First-principles data

P4/mmm Sr2Nb5O9(001) on P4/nmm BaHfN2(001) was studied in r2SCAN+rVV10 with HSE06 band edges (remark: this method failed a lab check: a barrier's change between two metals on one substrate), where its Ec − EF at the interface equals 0.278 eV and its EF − Ev at the interface equals 1.86 eV.
Within r2SCAN+rVV10, C(0001) [P63/mmc] with an Ir3Ge7(100) [Im-3m] overlayer is found to have a work of separation W_sep of 0.318 J m⁻², a d_min (film–substrate) of 2.33 angstrom and a contact potential Vc of 0.331 eV.